According to r²SCAN+SOC, Pt substituting for Au (site 2 of 3) in Sr2Au4InSn3 (C222) (1 in 12) (remark: doubtful: it includes the strain energy of another functional's geometry) has a substitutional energy of -0.42 eV.